At the r2SCAN+rVV10 shifted to the HSE06 gap level, tetragonal Cs4Se5U (space group I4, no. 79) shows a long-wavelength index of refraction of 2.17, an electronic dielectric constant of 4.71, an index of refraction at 589 nm of 2.63, a long-wavelength birefringence of 0.144, an optical anisotropy Δn (589 nm) of 0.396 and a photon energy hν at the 1 per micron onset of direct absorption of 2.02 eV.

At the r2SCAN+U shifted to the HSE06 gap level, monoclinic Cl6Cu2Mn (space group P21/c, no. 14) shows a long-wavelength index of refraction of 2.19, an electronic dielectric constant of 4.79, an index of refraction at 589 nm of 2.00, a long-wavelength birefringence of 0.469, an optical anisotropy Δn (589 nm) of 0.789 and a photon energy hν at the 1 per micron onset of direct absorption of 1.63 eV.

According to r2SCAN+rVV10 shifted to the HSE06 gap, monoclinic Br2Cs8O3 (space group C2/m, no. 12) has a long-wavelength index of refraction of 1.75, an electronic dielectric constant of 3.05, an index of refraction at 589 nm of 1.82, a long-wavelength birefringence of 0.038, an optical anisotropy Δn (589 nm) of 0.052 and a photon energy hν at the 1 per micron onset of direct absorption of 2.68 eV.

At the r2SCAN shifted to the HSE06 gap level, NaAlCr2O8 (space group C2/m) shows a long-wavelength index of refraction of 2.05, an electronic dielectric constant of 4.22, an index of refraction at 589 nm of 2.15, a long-wavelength birefringence of 0.063, an optical anisotropy Δn (589 nm) of 0.070 and an Abbe no. of 15.

According to r2SCAN shifted to the HSE06 gap, tetragonal F6PuTl2 (space group P42/mnm, no. 136) has a long-wavelength index of refraction of 1.61, an electronic dielectric constant of 2.59, an index of refraction at 589 nm of 1.63, a long-wavelength birefringence of 0.024, an optical anisotropy Δn (589 nm) of 0.024 and an Abbe no. of 37.

At the r2SCAN shifted to the HSE06 gap level, monoclinic F3HTl (space group C2/c, no. 15) shows a long-wavelength index of refraction of 1.74, an electronic dielectric constant of 3.03, an index of refraction at 589 nm of 1.80, a long-wavelength birefringence of 0.093, an optical anisotropy Δn (589 nm) of 0.128 and a photon energy hν at the 1 per micron onset of direct absorption of 2.71 eV.

At the r2SCAN+rVV10 shifted to the HSE06 gap level, rhombohedral CeHo3Rb3Se8 (space group R-3m, no. 166) shows a long-wavelength index of refraction of 2.28, an electronic dielectric constant of 5.18, an index of refraction at 589 nm of 2.52, a long-wavelength birefringence of 0.202, an optical anisotropy Δn (589 nm) of 0.380 and a photon energy hν at the 1 per micron onset of direct absorption of 2.36 eV.

Experimentally, BeLi2O4Si (Pc) has a refractive index of 1.633 (liberite, at 589 nm, middle principal value). At the r2SCAN shifted to the HSE06 gap level, monoclinic BeLi2O4Si (space group Pc, no. 7) shows a long-wavelength index of refraction of 1.61, an electronic dielectric constant of 2.58, an index of refraction at 589 nm of 1.62, a long-wavelength birefringence of 0.008, an optical anisotropy Δn (589 nm) of 0.009 and an Abbe no. of 86.

According to r2SCAN shifted to the HSE06 gap, monoclinic CuGeO5Sb (space group C2/c, no. 15) has a long-wavelength index of refraction of 2.74, an electronic dielectric constant of 7.51, an index of refraction at 589 nm of 1.68, a long-wavelength birefringence of 0.923, an optical anisotropy Δn (589 nm) of 0.520 and a photon energy hν at the 1 per micron onset of direct absorption of 0.86 eV.

At the r2SCAN+rVV10 shifted to the HSE06 gap level, orthorhombic AgCuI2 (space group Pmn21, no. 31) shows a long-wavelength index of refraction of 2.23, an electronic dielectric constant of 4.98, an index of refraction at 589 nm of 2.36, a long-wavelength birefringence of 0.040, an optical anisotropy Δn (589 nm) of 0.054 and a photon energy hν at the 1 per micron onset of direct absorption of 2.48 eV.

According to r2SCAN+U shifted to the HSE06 gap, majindeite (Mg2Mo3O8) has a long-wavelength index of refraction of 2.52, an electronic dielectric constant of 6.35, an index of refraction at 589 nm of 2.70, a long-wavelength birefringence of 0.550, an optical anisotropy Δn (589 nm) of 0.713 and an Abbe no. of 9.2.

At the r2SCAN+rVV10 shifted to the HSE06 gap level, tetradymite (Bi14S8Te13) (space group R-3, no. 148) shows a long-wavelength index of refraction of 4.28, an electronic dielectric constant of 18.3, an index of refraction at 589 nm of 6.06, a long-wavelength birefringence of 0.262, an optical anisotropy Δn (589 nm) of 0.720 and a photon energy hν at the 1 per micron onset of direct absorption of 1.21 eV.

According to r2SCAN+rVV10 shifted to the HSE06 gap, Ga2Te2Se (space group Cc) has a long-wavelength index of refraction of 3.05, an electronic dielectric constant of 9.28, an index of refraction at 589 nm of 3.45, a long-wavelength birefringence of 0.175, an optical anisotropy Δn (589 nm) of 0.441 and a photon energy hν at the 1 per micron onset of direct absorption of 1.27 eV.

According to r2SCAN shifted to the HSE06 gap, orthorhombic Ag3O4V (space group Pmn21, no. 31) has a long-wavelength index of refraction of 2.26, an electronic dielectric constant of 5.12, an index of refraction at 589 nm of 2.40, a long-wavelength birefringence of 0.075, an optical anisotropy Δn (589 nm) of 0.107 and a photon energy hν at the 1 per micron onset of direct absorption of 2.72 eV.

At the r2SCAN+rVV10 shifted to the HSE06 gap level, C3H5N5O (space group P21/c) shows a long-wavelength index of refraction of 1.74, an electronic dielectric constant of 3.04, an index of refraction at 589 nm of 1.78, a long-wavelength birefringence of 0.515, an optical anisotropy Δn (589 nm) of 0.564 and an Abbe no. of 30.

At the r2SCAN shifted to the HSE06 gap level, CaCuSF (space group P4/nmm) shows a long-wavelength index of refraction of 2.26, an electronic dielectric constant of 5.12, an index of refraction at 589 nm of 2.37, a long-wavelength birefringence of 0.096, an optical anisotropy Δn (589 nm) of 0.130 and an Abbe no. of 14.